Simulation summary

formula  space group  system  functional  remark  result
wurtzite-structure GaN with 33.3% of its cation sites occupied by Nd  -  stress-free, one quasi-random Ga32Nd16N48 cell, single domain  LDA  the same calculation in r2SCAN+rVV10 missed its lab check  piezoelectric coefficient d$_{33}$ 14.3 pm/V; piezoelectric coefficient d$_{31}$ -8.0 pm/V; piezoelectric coefficient d$_{15}$ -11.0 pm/V; thin-film piezoelectric coefficient d33,f along c, substrate-clamped 6.18 pm/V
partially Br-exchanged AlN(10$\bar{1}$0) (6.5 NH$_2$ per nm² replaced by Br), originally with one NH$_2$ on each top Al and one H on each top N  -  0.93 nm² cell  RPBE//r2SCAN+rVV10  -  vacuum level offset between the modified and unmodified surfaces (modified minus unmodified), referenced to the bulk-like region of the slab 2.21 eV
the aqueous conversion of [As(C2O4)(OH)2]⁻ (seesaw, singlet, ligand bound by 2 carboxyl O) to [As(C2O4)(OH)2]⁻ (trigonal pyramidal, singlet, ligand bound by 1 carboxyl O)  -  ligand, in any protonation state: oxalate  r2SCAN-D4/SMD//B3LYP-D4 with no outer waters  not checked against measurements  change in standard Gibbs free energy at 25 °C 2.9 kJ/mol
gas-phase ion-pair formation e⁻ + GeH3(NEt2) → GeH3⁻ + NEt2⁺ (rearranged) + e⁻  -  -  CCSD(T)//ωB97X-D3(BJ)  not checked against measurements  thermodynamic threshold (T = 0 K) 6.54 eV
the reaction cyclo[CH2CH2CH2CH2CH2CH2]* → cyclo[CH2CH2CH2CH2CH2CH]* + H* on Mo/Si-terminated tetragonal MoSi2(110)  -  -  r2SCAN+rVV10//rev-vdW-DF2  not checked against measurements  energy change of the surface reaction, each species adsorbed on its own 0.52 eV
the gas-phase dissociative electron attachment e⁻ + BF3(PMe3) → BF2(PMe3) + F⁻  -  -  CCSD(T)//ωB97X-D3(BJ)  not checked against measurements  thermodynamic threshold (T = 0 K) 3.64 eV
a single Ti adatom at an A step (with a square microfacet) of Al(111)  -  -  transition-state theory on PBEsol with r2SCAN+rVV10's prefactor  the same calculation in r2SCAN+rVV10 missed its lab check on barriers; the adatom is metastable, as it's lower once it enters or rearranges the surface; only a scale, as the barrier is under 3 kT  terrace diffusion hop rate per path at 250 °C 2.8e+11 s⁻¹; terrace diffusion hop rate per path at 400 °C 4.8e+11 s⁻¹
a single Nb adatom on monolayer MoSe2  -  -  transition-state theory on PBEsol with r2SCAN+rVV10's prefactor  the same calculation in r2SCAN+rVV10 missed its lab check on barriers; a closer site of lower spin may have been missed  hop frequency per pathway in the easiest direction at 25 °C 1.2 s⁻¹; hop frequency per pathway in the easiest direction at 100 °C 430 s⁻¹; hop frequency per pathway in the easiest direction at 250 °C 360000 s⁻¹; hop frequency per pathway in the easiest direction at 400 °C 1.5e+07 s⁻¹
α-quartz SiO$_2$  P3$_2$21, No. 154  complex of an Al dopant on a Si site and an interstitial F atom, net spin 1 μB at charge +1 and 0 μB at charge 0  HISS  the same atoms are lower as another defect; such values missed their lab check  accepting-mode phonon energy ħΩ for charge state +1, along the +1/0 configuration coordinate 41 meV; relaxation energy in charge state 0, from the equilibrium geometry of charge state +1 1.73 eV; Huang–Rhys factor in charge state 0, starting from the geometry of charge state +1 29; accepting-mode phonon energy ħΩ for charge state 0, along the +1/0 configuration coordinate 53 meV; emission FWHM at 0 K for electron capture in charge state +1 0.78 eV
aqueous oxidation of the Si-As bond of SiH2(OH)-AsH2 (a cluster model of arsenic-doped silicon) by ClO⁻  -  3 further explicit waters, etchant at 1 mol/L, one-step oxidation  r2SCAN-D4/SMD//B3LYP-D4  this method missed its lab check  Gibbs energy change ΔG for forming the prereaction complex from the separated reactants at 25 °C 11.9 kJ/mol; Gibbs energy of the transition state relative to the separated reactants (Si-O forms, As-O forms, Si-As breaks and O-Cl breaks, 25 °C) 32.6 kJ/mol; Gibbs free energy of the product complex relative to the separated reactants at 25 °C -342.3 kJ/mol
IrAl  Pm-3m  W migration by the vacancy mechanism, on Ir's site, paired with a vacancy of Ir  RPBE on r2SCAN geometries  not checked against measurements; a structure wasn't relaxed in its final electronic state; an upper bound; activation energies built on it missed their lab check  3D migration barrier 4.41 eV; energy of the highest solute–vacancy exchange transition state above the lowest-energy solute–vacancy pair 3.99 eV
the transition state of the gas-phase protolysis SiH2I2 + CH3C(O)OH → SiH2IOC(CH3)(O) + HI  -  singlet path  ωB97X-D3(BJ)  -  Si···I separation in the bond undergoing cleavage 2.64 Å; Mayer bond order of the scissile silicon–iodine bond 0.81; H···O separation in the bond undergoing cleavage 1.00 Å; Mayer bond order of the scissile hydrogen–oxygen bond 0.83; r_Si–O (forming bond) 1.86 Å; forming-bond Si-O Mayer BO 0.65